Simulation summary

rev-vdW-DF2 run on the reaction Mo(CH2CHCH2)Cp(CO)2* → Mo(cyclo[CCHCHCHCH])(CH2CHCH2)(CO)2* + H* on Mo(321) precovered with 1.8 (Cp) per nm², 1.67 nm² cell finished: length of the breaking C-H bond in the transition state = 1.52 Å, ν‡ (magnitude of the imaginary frequency, fixed slab) = 1196 cm⁻¹, q_Bader(ads) at the TS = -3.58 e, zero-point energy correction to the forward activation energy = -0.19 eV
rev-vdW-DF2 run on the reaction Ir(MeCp)(chd)* → Ir(cyclo[CH2CHCHCHCHCH])(MeCp)* + H* on Ir(211) precovered with 7.7 CO per nm², 1.82 nm² cell, chd: 1,3-cyclohexadiene finished: length of the breaking C-H bond in the transition state = 1.43 Å, ν‡ (magnitude of the imaginary frequency, fixed slab) = 561 cm⁻¹, q_Bader(ads) at the TS = 0.21 e, zero-point energy correction to the forward activation energy = -0.11 eV
rev-vdW-DF2 run on C2H4* dissociation to CH2CH* + H* at the (100) surface of rhodium finished: length of the breaking C-H bond in the transition state = 1.56 Å, ν‡ (magnitude of the imaginary frequency, fixed slab) = 851 cm⁻¹, q_Bader(ads) at the TS = -0.24 e, zero-point energy correction to the forward activation energy = -0.17 eV
rev-vdW-DF2 run on the reaction Ni(CH2CHCH2)* → Ni(CH2CHCH)* + H* on Ni/Si-terminated NiSi(010) (axes b < a < c) finished: length of the breaking C-H bond in the transition state = 1.79 Å, ν‡ (magnitude of the imaginary frequency, fixed slab) = 787 cm⁻¹, q_Bader(ads) at the TS = -1.06 e, zero-point energy correction to the forward activation energy = -0.15 eV
rev-vdW-DF2 run on the reaction CH3C(CH2)CH2* → tmm* + H* on Al-terminated NiAl(100), tmm: trimethylenemethane finished: length of the breaking C-H bond in the transition state = 1.63 Å, ν‡ (magnitude of the imaginary frequency, fixed slab) = 878 cm⁻¹, q_Bader(ads) at the TS = -1.63 e, zero-point energy correction to the forward activation energy = -0.15 eV
rev-vdW-DF2 run on the reaction Ru(hfac)2(CO)2* → Ru(CF3C(O)CC(CF3)O)(hfac)(CO)2* + H* on Ru(0001) precovered with 12.6 Si per nm², 1.59 nm² cell, hfac: hexafluoroacetylacetonate (remark: the layer has a lower arrangement that the search missed; the layer rearranges into a lower form than its reference; the search may have missed a lower arrangement of the layer) finished: length of the breaking C-H bond in the transition state = 1.56 Å, ν‡ (magnitude of the imaginary frequency, fixed slab) = 1279 cm⁻¹, q_Bader(ads) at the TS = -3.52 e
rev-vdW-DF2 run on reaction Co(Me-amd)2* → Co(CH3NC(CH2)NCH3)(Me-amd)* + H* on Si-terminated CoSi2(111) precovered with 16.1 Si per nm², 1.49 nm² cell, Me-amd: N,N'-dimethylacetamidinate finished: length of the breaking C-H bond in the transition state = 1.79 Å, ν‡ (magnitude of the imaginary frequency, fixed slab) = 729 cm⁻¹, q_Bader(ads) at the TS = -1.97 e, zero-point energy correction to the forward activation energy = -0.18 eV
rev-vdW-DF2 run on CH3C(C)CH* → CH2C(C)CH* + H* step on a θ-CuAl2(101) slab with mixed Al/Cu termination finished: length of the breaking C-H bond in the transition state = 1.80 Å, ν‡ (magnitude of the imaginary frequency, fixed slab) = 979 cm⁻¹, q_Bader(ads) at the TS = -3.01 e, zero-point energy correction to the forward activation energy = -0.20 eV